Simulation summary

## Tl₃SbS₃ (space group R3m)
HSE06+SOC results
900 K intrinsic carrier concentration: 7.6e+15 cm⁻³

## CdSnGeAsP (space group P1)
r²SCAN+SOC results
remark: The undoped crystal's own electrons and holes change the coefficient by 10 μV/K or more up to 10²⁰ per cm³ at 300 K, up to 10²⁰ at 600 K and up to 10²⁰ at 900 K, and the second set's often at heavier doping and lower temperature too. Those values, of which some even have their sign reversed, hang on the overlap, and on giving electrons and holes the same relaxation time. r2SCAN can close a real gap. HSE06 gives these bands a gap of 0.04 eV
300 K intrinsic carrier concentration: 4.5e+19 cm⁻³
600 K intrinsic carrier concentration: 6.8e+19 cm⁻³
900 K intrinsic carrier concentration: 1e+20 cm⁻³

## ErAgGe (erbium silver germanide) (space group P6̄2m)
HSE06 results
300 K intrinsic carrier concentration: 1.4e+20 cm⁻³
600 K intrinsic carrier concentration: 1.9e+20 cm⁻³
900 K intrinsic carrier concentration: 2.6e+20 cm⁻³

## MgZn₇O₈ (magnesium zinc oxide) (space group Cm)
r²SCAN+SOC results
900 K intrinsic carrier concentration: 5.9e+15 cm⁻³